DFT results

Calculations on TaW<sub>2</sub> in No. 164 with r2SCAN yield a ρ<sub>ab</sub> (phonon-limited, 300 K) of 4.330 μΩ-cm, a c-axis electron-phonon resistivity at room temperature of 4.376 μΩ-cm, an electron-phonon coupling strength λ of 0.191 and a mean free path of electrons at room temperature of 22.40 nm.